Calculated properties

rhombohedral CB₄Cl₆O (R3m, #160)
functional: optB88-vdW
remark: without LO-TO splitting
highest optical phonon frequency at Γ: 2074 cm⁻¹